BEEF-vdW predicts that Sn substituting for Ga (SnGa) in Hf$_2$GaC (R3m) (1 in 7) has a mean density of states in a window of roughly ±0.4 eV centred on E$_F$ of 0.336 states/eV per atom.
r2SCAN meta-GGA gives Cl substituting for S (Cl$_{S}$) (site 2 of 4) in VSn$_2$NbS$_8$ (P2/m) (1 in 16) a mean density of states in a window of roughly ±0.4 eV centred on E$_F$ of 0.121 states/eV per atom, a spin polarisation in the vicinity of the Fermi level of 60.60 %, a net spin magnetic moment per cell of 4.998 μB and a maximum local spin moment of 1.721 μB.
HISS gives a neutral B interstitial in TiNiSi4 (C2/m) (36-atom cell) a mean density of states in a window of roughly ±0.4 eV centred on E$_F$ of 0.200 states/eV per atom.
HSE06 hybrid DFT gives a neutral Pt-on-Mg antisite defect (PtMg) in MgPt$_3$ (I4/mmm) (32-atom cell) a mean density of states in a window of roughly ±0.4 eV centred on E$_F$ of 0.556 states/eV per atom.